Relaxed structures from a DFT study of Sn on Zn's site near the interface of amorphous Al2O3 on amorphous InGaZn4O7

They can include metastable forms and reference structures, such as a clean host or a free molecule. Learned potentials proposed many of the starting structures, and made any amorphous part.

A periodic cell (Al104Ga22In22O310SnZn87, charge +1, net moment 1 μB), relaxed in HSE06:
546
Lattice="11 11 0 -11 11 0 0 0 25.5228" pbc="T T T"
O 2.192 11.296 0.021
Al -7.378 12.297 0.032
Zn 3.572 15.362 0.04
Zn 3.613 4.252 0.12
Al 3.624 12.335 0.051
Zn 0.545 1.306 0.2
O -2.403 7.753 0.172
Zn 0.56 12.314 0.169
O -5.449 14.857 0.17
O 5.512 14.851 0.154
O -2.414 18.776 0.177
Al -0.319 4.565 0.294
Zn -5.903 8.613 0.341
Al -0.298 15.577 0.31
Zn 2.292 17.935 0.307
Zn -0.409 7.887 0.434
Zn 5.13 8.961 0.356
Zn -0.44 18.908 0.426
O -3.989 9.696 0.543
Ga -4.334 11.462 0.459
Ga 6.681 11.544 0.486
O 7.035 9.763 0.568
In -3.401 16.801 0.62
In -3.404 5.84 0.661
O -7.796 8.813 0.747
O 3.248 8.811 0.704
O 5.919 7.273 1.244
O 3.138 5.802 1.301
O -4.991 7.199 1.404
Zn -2.357 13.244 1.401
Zn 8.638 13.314 1.423
O 3.006 16.599 1.419
O -7.042 12.856 1.678
O 3.972 12.862 1.699
O -0.563 1.55 1.834
O -0.544 12.553 1.815
O -3.201 14.906 2.041
O -3.228 3.981 2.061
O -0.088 4.478 2.068
O 0.734 7.701 2.135
In -3.255 8.457 2.106
In 7.804 8.469 2.093
O -4.093 12.273 2.077
O 6.885 12.374 2.102
O -0.136 15.494 2.092
O 0.857 18.609 2.105
Zn 1.309 5.858 2.286
In -5.218 14.088 2.28
In 5.724 14.21 2.269
Zn 4.47 17.524 2.377
Sn 4.557 6.571 2.512
Zn 2.244 8.928 2.451
O -2.625 17.505 2.51
O -2.392 6.579 2.557
Zn -8.613 8.907 2.589
Zn 1.362 16.71 2.553
Zn -0.315 10.91 2.8
Zn 10.754 10.909 2.833
O -1.5 9.384 2.974
O -9.301 10.681 3.009
O 1.671 10.702 3.033
O -1.435 20.345 2.962
Zn 0.337 2.839 3.132
Ga -7.945 11.964 3.052
Ga 3.063 11.97 3.053
Zn 0.333 13.811 3.146
O -6.215 15.734 3.298
O 4.874 15.884 3.319
Zn -0.558 7.722 3.606
O -7.204 7.916 3.617
O 3.682 8.046 3.603
O 6.964 9.573 3.607
In -2.087 15.815 3.621
Zn -0.404 18.765 3.62
In -2.108 4.834 3.654
O -4.055 9.566 3.651
O 2.166 2.448 3.788
O -6.583 11.048 3.846
O 2.181 13.456 3.791
O 4.41 11.025 3.853
Zn -4.641 11.605 3.866
Zn 6.309 11.672 3.857
O 1.908 5.539 4.33
O -5.228 13.503 4.343
O 5.555 13.551 4.362
O 1.959 16.479 4.434
Zn -5.721 8.939 4.459
Zn 5.321 8.98 4.486
Ga -2.362 9.996 4.617
Ga 8.639 10.012 4.592
In 3.429 14.873 4.639
O -0.797 3.433 4.666
In 3.263 3.905 4.736
O -0.786 14.426 4.666
O -0.718 11.168 4.791
O 10.268 11.162 4.797
Zn -5.254 5.725 4.858
O 0.865 8.413 4.93
Zn -5.24 16.69 4.927
O -1.05 17.325 4.939
O 0.949 19.392 4.934
O -1.102 6.33 5.025
Zn 2.514 7.352 5.1
Zn 1.05 10.355 5.12
Zn 2.627 18.317 5.09
O -3.44 5.008 5.312
Zn -10.024 10.326 5.327
O -3.413 16.036 5.3
O -3.312 11.383 5.416
O 7.658 11.412 5.352
O -4.653 7.371 5.587
O 6.343 7.388 5.591
In 0.353 4.901 5.69
Zn -6.723 11.493 5.722
Zn 4.249 11.488 5.739
In 0.379 15.849 5.715
O -2.088 8.639 5.822
O -2.06 19.633 5.766
Ga -2.881 6.866 5.937
Zn 9.412 12.544 5.944
Ga -2.867 17.879 5.895
Zn -1.578 12.488 5.99
O -6.379 15.598 6.075
O 4.625 15.64 6.096
O -5.95 9.738 6.215
O 5.073 9.759 6.221
O 2.395 11.216 6.208
O -8.573 11.263 6.211
In -4.502 14.182 6.182
In 6.439 14.226 6.195
O 1.807 3.634 6.614
In -0.285 7.992 6.676
O 1.789 14.588 6.671
In -0.271 18.948 6.657
O 3.25 7.728 6.835
Zn -4.386 10.781 6.939
Zn 6.626 10.824 6.929
O 3.254 18.729 6.863
Zn 1.527 1.69 7.038
O -5.616 12.456 7.025
O 5.363 12.465 7.03
Zn 1.514 12.662 7.036
O 8.179 13.444 7.15
O -2.778 13.454 7.175
Zn -5.658 8.133 7.262
Zn 5.338 8.158 7.272
O 0.559 6.176 7.4
Zn -8.182 9.603 7.439
O 0.556 17.159 7.407
O 0.743 20.53 7.45
Zn 2.768 9.591 7.462
O -0.291 1.498 7.589
O 0.774 9.422 7.631
O -0.289 12.455 7.628
O -2.226 17.938 7.717
O -2.255 6.919 7.756
Zn 4.693 5.109 7.971
Zn 4.679 16.11 7.988
Zn 2.321 6.82 8.243
O -4.731 15.046 8.163
O 6.251 15.039 8.201
Zn 2.334 17.782 8.24
O 6.758 9.635 8.447
Zn -1.302 2.873 8.548
Ga 1.965 3.868 8.499
O 5.605 6.749 8.545
O -4.263 9.607 8.462
Ga 1.962 14.833 8.526
O -5.401 6.743 8.559
Zn -6.757 12.208 8.581
Zn 4.236 12.187 8.596
Zn -1.276 13.863 8.575
Zn 0.054 10.838 8.696
Zn 0.047 21.863 8.655
Zn -3.988 13.387 8.822
Zn 6.997 13.373 8.819
Zn -3.692 16.634 8.845
Zn -3.7 5.627 8.863
O -7.161 10.328 8.938
O 3.84 10.302 8.936
O 2.556 13.124 8.905
O -8.445 13.152 8.862
Zn -0.759 5.734 8.956
Zn -0.754 16.722 8.964
O 3.117 5.137 9.094
O 3.104 16.12 9.123
In -2.675 8.522 9.178
In 8.332 8.525 9.158
O 0.397 4.028 9.401
O -2.213 4.472 9.352
O 0.389 15.015 9.424
O -2.218 15.48 9.355
O -1.501 10.137 9.722
O 9.517 10.139 9.692
O 2.344 18.761 9.843
O 2.393 7.719 9.891
O -5.306 12.419 9.934
O 5.692 12.402 9.943
Zn -5.307 10.25 10.105
Zn 5.701 10.243 10.105
O 8.569 13.046 10.084
O -2.428 13.054 10.1
O -0.537 7.125 10.279
O -9.823 10.984 10.257
O 1.179 10.974 10.303
O -0.543 18.136 10.265
O -3.461 7.09 10.438
Zn -5.471 7.28 10.414
Zn 5.53 7.277 10.409
O -3.457 18.095 10.416
In -8.152 9.622 10.695
In 2.851 9.613 10.706
Ga -2.435 11.384 10.846
Ga 8.573 11.375 10.828
In -8.845 12.706 10.966
In 2.159 12.695 11
Ga -2.57 3.679 11.119
Ga 1.099 7.263 11.078
Ga -2.573 14.689 11.125
Ga 1.096 18.269 11.064
Zn 3.471 5.114 11.229
O -6.244 8.845 11.249
Zn 3.475 16.101 11.243
O 4.77 8.845 11.252
Zn 0.41 4.403 11.378
Zn -0.216 9.979 11.434
O -3.825 10.388 11.375
O 7.196 10.367 11.362
Ga -5.595 13.479 11.398
Ga 5.413 13.466 11.407
O -4.393 14.9 11.362
O 6.611 14.889 11.365
Zn 0.412 15.403 11.394
Zn -0.207 20.98 11.405
O -7.298 14.188 11.47
O 3.714 14.181 11.51
Zn -2.005 6.954 11.744
Zn -2.009 17.956 11.733
O -7.515 11.327 11.817
O 3.502 11.316 11.826
O -1.393 4.932 11.85
O -1.393 15.944 11.852
O -6.053 6.141 11.955
O 4.947 6.142 11.952
O 1.712 16.776 12.049
O 1.204 19.819 12.043
O 0.733 2.66 12.147
O 1.711 5.764 12.059
O 1.203 8.811 12.057
O -1.218 11.431 12.202
O 9.794 11.426 12.179
O 0.734 13.662 12.164
O -1.586 8.653 12.662
O -1.584 19.648 12.653
Zn -4.524 5.3 12.784
Zn -4.531 16.3 12.791
O -2.528 2.638 12.897
O -2.535 13.648 12.899
Zn -6.264 7.852 12.987
Zn 4.733 7.85 12.988
Zn -3.248 9.585 13.032
Zn 7.756 9.578 13.033
Ga -0.8 1.976 13.124
O -5.371 12.641 13.135
O 5.643 12.625 13.142
Ga -0.806 12.985 13.14
Al -6.883 11.538 13.419
Al 4.127 11.531 13.43
O -2.994 6.235 13.62
O -3.001 17.235 13.624
Zn 0.03 8.577 13.709
Zn 0.032 19.578 13.696
Zn -1.326 5.281 13.803
Zn -1.331 16.288 13.807
O 3.014 7.532 13.894
O 3.012 18.538 13.885
Al 2.015 6.069 14.037
Al 2.016 17.075 14.035
Zn 1.573 2.7 14.146
O -4.654 8.327 14.109
O 6.34 8.319 14.117
Ga -3.88 13.421 14.12
Ga 7.124 13.422 14.12
Zn -6.682 14.249 14.101
Zn 4.317 14.255 14.081
O 2.743 4.433 14.241
O 0.234 6.668 14.243
Zn 1.576 13.692 14.155
O 2.734 15.434 14.232
O 0.233 17.67 14.241
O -6.769 9.991 14.34
O 4.229 9.983 14.35
O -7.811 12.664 14.291
O 3.197 12.664 14.291
O 6.192 15.065 14.341
O 0.205 1.252 14.423
O -0.443 3.738 14.397
O 0.206 12.251 14.431
O -0.46 14.735 14.397
O -4.811 15.066 14.35
O -3.785 10.641 14.614
O 7.221 10.622 14.621
O 1.245 20.63 14.843
Al -8.138 8.924 14.948
O 1.246 9.627 14.858
Al -3.428 7.315 14.976
Al 2.861 8.916 14.96
Al -3.434 18.311 14.984
Al -5.206 9.762 15.255
Al 5.793 9.754 15.26
Al -10.624 11.004 15.558
Al 0.375 11.005 15.569
O -1.961 7.828 15.848
O -3.198 12.885 15.772
O 7.804 12.881 15.771
O -1.973 18.835 15.856
O 4.358 5.689 16.032
O 1.831 6.001 16
O -1.28 10.422 15.965
O 9.724 10.426 15.965
Al -2.868 11.178 15.984
Al 8.133 11.175 15.986
O 4.354 16.689 16.009
O 1.835 17.008 15.994
Al -0.229 3.777 16.114
Al 0.199 6.703 16.063
Al -0.235 14.777 16.113
Al 2.971 15.437 16.145
Al -5.099 15.766 16.067
Al 5.9 15.772 16.057
Al 0.203 17.704 16.063
Al 2.969 4.439 16.154
O -4.176 6.37 16.237
O -6.406 14.242 16.173
O 4.598 14.243 16.162
O 1.503 3.259 16.268
O 1.499 14.263 16.262
O -4.169 17.362 16.252
O -0.894 5.419 16.589
O -7.812 8.411 16.59
O 3.182 8.4 16.604
O -5.669 11.161 16.561
O 5.339 11.158 16.555
O -0.897 16.422 16.586
O -4.637 8.898 16.7
O 6.333 8.882 16.713
O -3.601 4.153 16.976
Al -1.265 8.962 16.967
O -3.603 15.147 16.985
Al -1.263 19.966 16.968
O 0.331 8.18 17.076
O -10.079 11.533 17.061
O 0.909 11.543 17.073
Al -6.155 12.778 17.12
Al 4.848 12.777 17.107
O 0.334 19.185 17.067
O -1.142 2.875 17.245
O -1.144 13.873 17.244
Al 3.512 6.491 17.416
Al 3.511 17.491 17.399
Al 1.623 1.994 17.527
Al -2.457 5.373 17.532
Al 1.623 13.005 17.528
Al -3.03 13.532 17.527
Al 7.97 13.538 17.52
Al -2.463 16.374 17.53
O -3.261 11.009 17.727
O 7.74 10.989 17.727
Al 6.418 7.448 17.809
Al -4.579 7.456 17.793
Al 1.918 8.636 17.838
Al 1.925 19.644 17.825
O 3.074 4.724 17.944
O 3.29 12.532 17.934
O 3.078 15.725 17.928
Al -4.915 10.241 17.974
Al 6.082 10.23 17.973
O -7.71 12.537 17.954
O -4.832 13.338 18.215
O 6.175 13.33 18.203
O -5.98 6.564 18.435
O 5.015 6.568 18.468
O -3.219 6.598 18.568
O 2.414 7.181 18.634
O -3.225 17.59 18.582
O 2.418 18.189 18.62
O -1.51 9.43 18.667
O -1.507 20.426 18.67
O -8.784 10.024 18.835
O 2.217 10.025 18.836
O 1.094 2.931 18.925
O 1.099 13.94 18.926
Al -0.804 3.075 19.098
O -1.832 4.574 19.089
O -5.007 8.819 19.076
O 6.006 8.813 19.102
O -2.2 12.892 19.087
O 8.795 12.892 19.081
Al -0.797 14.073 19.092
O -1.831 15.57 19.085
Al -2.059 11.132 19.229
Al 8.945 11.132 19.228
Al -7.668 11.323 19.241
Al 3.326 11.335 19.233
O -5.909 11.128 19.319
O 5.084 11.119 19.303
Al 2.482 4.154 19.468
Al 2.517 15.181 19.476
Al -5.268 14.109 19.717
Al 5.741 14.1 19.708
O -4.548 4.69 20.046
O 1.145 5.276 20.082
Al -2.818 5.624 20.141
Al -5.807 5.929 20.072
Al 5.185 5.937 20.107
O 0.735 8.397 20.142
Al -0.991 8.501 20.058
O -7.067 14.127 20.127
O 3.946 14.103 20.097
O -4.556 15.7 20.07
O 1.147 16.285 20.064
Al -2.807 16.613 20.144
O 0.733 19.402 20.15
Al -0.993 19.497 20.062
Al 2.023 6.935 20.335
O -0.313 11.241 20.268
O 10.679 11.248 20.257
Al 2.034 17.949 20.326
Al -9.818 10.136 20.413
Al 1.189 10.133 20.413
O -1.657 6.992 20.459
O -3.24 10.803 20.548
O -1.662 17.988 20.465
Al -5.949 8.634 20.561
Al 5.042 8.65 20.574
O 7.762 10.813 20.55
O 3.577 16.568 20.634
O 3.572 5.603 20.683
Al 6.108 11.347 20.818
O -8.547 11.409 20.778
O 2.459 11.412 20.78
O -0.462 3.035 20.942
Al -4.891 11.341 20.851
O -0.467 14.029 20.936
O -7.677 8.32 20.966
O 3.308 8.34 20.967
O -5.093 13.069 21.136
O 5.905 13.062 21.128
O -5.14 7.15 21.186
O 5.796 7.161 21.26
Al 0.554 4.376 21.446
Al 0.586 15.351 21.412
O -1.473 9.184 21.638
O -5.701 9.982 21.645
O 5.302 10.006 21.642
O -1.489 20.181 21.639
Al -0.245 1.427 21.651
Al -0.253 12.428 21.652
Al -6.715 13.624 21.849
Al 4.266 13.629 21.834
O -2.624 5.544 22.009
O 2.194 14.742 22.041
O -2.625 16.535 22.014
O 2.161 3.791 22.096
O 1.845 17.622 22.129
O 1.826 6.631 22.158
Al -1.968 7.291 22.179
Al -2.59 10.482 22.212
Al 8.418 10.503 22.213
Al -1.967 18.282 22.185
O 0.992 10.017 22.347
O -10.046 10.065 22.346
Al 3.259 5.325 22.507
O -1.76 12.125 22.508
O 9.248 12.136 22.513
Al 3.291 16.322 22.5
Al -8.64 11.303 22.563
Al 2.363 11.314 22.565
Al -8.011 8.053 22.73
Al 2.888 8.146 22.694
O -7.038 12.147 22.765
O 3.973 12.148 22.77
O -6.29 15.088 22.823
O 4.717 15.07 22.815
O 1.081 1.602 22.911
O 1.07 12.588 22.921
O -0.201 15.807 22.946
O -0.222 4.828 22.984
O -3.359 7.915 23.005
O 7.651 7.895 23.038
O -4.163 11.323 22.97
O 6.85 11.338 22.999
Al -5.019 7.204 23.075
Al 5.97 7.25 23.121
O -6.783 6.811 23.157
Al -2.063 4.591 23.338
O 4.151 6.903 23.304
O -0.576 7.496 23.277
Al -2.021 15.564 23.31
O -0.555 18.485 23.257
Al -0.377 20.299 23.348
Al -0.385 9.308 23.364
Al -5.923 10.543 23.368
Al 5.086 10.597 23.354
O -3.439 14.377 23.388
O 7.549 14.381 23.38
O -7.737 9.837 23.466
O 3.266 9.86 23.483
Al -3.098 12.653 23.525
Al 7.916 12.672 23.534
Al 0.824 17.349 23.635
Al 0.79 6.375 23.702
Al 1.643 3.213 23.769
Al 1.652 14.251 23.761
O -2.04 9.945 23.875
O 8.977 9.954 23.875
Al -4.949 15.205 23.994
Al 6.041 15.21 24.001
O 2.357 5.123 24.145
O -5.243 8.855 24.062
O 5.795 8.915 24.059
O 2.288 16.076 24.083
O -4.457 5.868 24.214
O 1.879 7.91 24.185
O -4.506 16.877 24.227
O 1.942 18.859 24.194
Al -3.273 8.861 24.545
Al 7.729 8.897 24.54
O -7.99 13.697 24.765
O 3.008 13.709 24.762
Al -8.878 9.553 24.98
Al 2.098 9.564 25.001
O 0.393 3.133 25.074
O -1.943 4.71 25.118
O 0.286 9.58 25.069
O -5.947 11.384 25.065
O 5.055 11.376 25.105
O 0.39 14.147 25.074
O -1.906 15.746 25.085
O 0.303 20.53 25.058
Zn 3.129 6.848 25.173
O -2.975 12.458 25.242
O 8.05 12.499 25.259
O 0.352 6.122 25.44
O 0.362 17.149 25.408
O -8.829 11.296 25.489
